Simulation summary

According to r²SCAN, Li2Be3GeN4 in R3m, no. 160 has a mean atomic volume of 9 Å3/atom.

According to DD-r2SCANH with spin-orbit coupling, wurtzite-stannite CZGS has a DD-r2SCANH minimum direct gap minus fundamental gap of 0.00 eV.